Crystal; Space group; Case; Theory; Remark; Result
SrZn2In; R3m; (11-20) surface, 8.8 Å film; r²SCAN+SOC; -; surface energy 0.75 J/m²
MgZrCo2; Fm-3m, no. 225; -; DFT-LDA; -; "density of states N(E) averaged over approximately E_F ± 0.2 eV 0.460 states/eV per atom; mean magnitude of the group velocity on the Fermi surface 3.301 10⁵ m/s"
hexagonal La2O3; P-3m1, no. 164; (10-11) slab, 11.8 Å film; GGA-PBEsol; -; ionization energy 2.20 eV
Hf12CoPt3; Fm-3; -; GGA-PBEsol; -; volume per atom 18.7 Å³ per atom
Ta4CN; C2/m, no. 12; (010) slab, 4.6 Å film; HISS; -; density of states N(E) averaged over approximately E_F ± 0.2 eV 0.392 states/eV per atom
Mg2AgInSe4; Cm; -; r²SCAN; -; volume per atom 27.1 Å³ per atom
CdGeAsP; I212121, no. 24; -; TPSSh; doubtful: it includes the strain energy of another functional's geometry; energy relative to the composition-weighted average of CdGeP2 and CdGeAs2 in their I-42d forms 5.724 meV atom⁻¹
Mn8N; Fm-3m, no. 225; carbon substitutional on nitrogen (CN), 1 in 4; GGA-PBEsol; doubtful; substitution energy 1.28 eV
Ca2PdAu3In2; P3m1, no. 156; barium substitutional on calcium (BaCa) (14-fold site), 1 in 8; r²SCAN; -; substitution energy 0.78 eV
NbPdGa; I4mm, no. 107; (110) slab, 6.1 Å film; HSE; doubtful: it includes the strain energy of another functional's geometry; surface energy 1.87 J/m²
Mn2Al3Si2; Cm; -; PBEsol+DMFT; -; "largest paramagnetic-state d-shell local moment at long times 0.327 μ_B; max. instantaneous d moment 1.843 μ_B; quasiparticle mass enhancement factor m*/m_b 1.329"
K2MnH6; Fm-3m; Al substituting for Mn, 1 in 4; rVV10; -; "total spin moment m_s of the cell 10 μ_B; max. atomic spin moment m_s 3.015 μ_B"
BaMgAuGa2; Imm2; -; GGA-PBEsol; -; bulk modulus 56 GPa
Pb4SnSTe4; Cm, no. 8; (010) slab, 9.1 Å film; DFT-LDA; -; ionization energy 4.92 eV
Mg4Zn3; R-3; Cu substituting for Mg (next to 8 Mg and 6 Zn), 1 in 16; HSE; -; density of states N(E) averaged over approximately E_F ± 0.4 eV 0.261 states/eV per atom
Mg6VZnO8; P4/mmm, no. 123; chlorine substitutional on oxygen (Cl(O)) (next to 2 Mg, 2 V and 2 Zn), 6.25% Cl; r²SCAN; doubtful: the moment doesn't fit the electron count, so bands are partly filled on this k-mesh; "calculated maximum bandgap in the neighbourhood of the Fermi energy 1.723 eV; calculated HOMO-LUMO energy gap ΔE_HL 0.000 eV"